SnPbSi₆ (space group R3m), neutral Sn vacancy defect, supercell size: 32 atoms, reference: pure elements / MACE-MPA-0 (machine-learned potential) / defect formation energy 0.5 eV
CdMg₂O₃ (space group Cm) / PBE / atomic volume 14 Å^3/atom
Zn₅SeTe₄(112̄0) slab (space group R3m), 8.5 Å thick film / PBEsol / surface energy per unit area 0.3 J m⁻²
YGe₃(001) slab (space group Cmcm), 3.9 Å thick film / r2SCAN / average nearest-neighbor distance ⟨dNN⟩ 2.569 Å / geometric slab thickness excluding atomic radii 2.287 Å / smallest interatomic separation 2.444 Å
LiNbO3-type InFeO₃ (space group R3c), Cd-for-Fe substitution, 12.5% Cd substitution / r2SCAN (remark: not the ground state) / a-axis length 5.331 Å / lattice parameter c 14.22 Å / ⟨d⟩ from the doped site to its 6 NNs 2.274 Å / volume change per atom 1.627 %
AlGaP2 (space group P3m1), neutral Ga vacancy (site 2 of 2), 32-atom cell / PBE (remark: doubtful: the moment doesn't fit the electron count, so bands are partly filled on this k-mesh) / total spin magnetic moment of the cell 1.121 Bohr magnetons / largest single-site spin moment (m_max) 0.205 Bohr magnetons
SnGeO₄(010) slab (space group P2₁2₁2), 10.2 Å thick film / PBE / valence band maximum below the vacuum level 7.4 eV
Y₃Sc₂AlN₆ (space group P3m1) / MACE-MPA-0 (machine-learned potential) / bulk modulus B0 187 GPa
HfMoSi(100) slab (space group Pnma), 10.4 Å thick film / PBE / work function Φ 3.3 eV
NiAs-type SnCu, Zn-for-Cu substitution, substitution level 1/16 / r2SCAN (remark: doubtful: it includes the strain energy of another functional's geometry) / ΔE_sub 0.3 eV
CrNi₂S₄ (space group Fd3̄m) / PBEsol / atomic volume 15 Å^3/atom
Li₃Bi, (0001) slab, ca. 8 Å thick, outermost lithium exchanged for sodium / PBEsol+D3(BJ) / theoretical min. direct gap 0.160 eV
beta-GaSe (space group P6₃/mmc), two-dimensional crystal, 3L / rev-vdW-DF2 / EA 4.4 eV; vs experimental value: GaSe (phase not stated): electron affinity = 3.35 eV
TaWO₄, (100) slab, thickness ≈ 10 Å, indexed as {110} in the underlying tetragonal cell / PBE / theoretical energy band gap 0.0 eV
hcp Cd, substitutional Mg, +2% biaxial strain in the (0001) plane, 1/36 doping / PET-OMat-S (machine-learned potential) / ΔE_sub -0.3 eV
Cu3AgCl4 (space group P-43m) / GFN1-xTB (tight binding) / atomic volume 22 Å^3/atom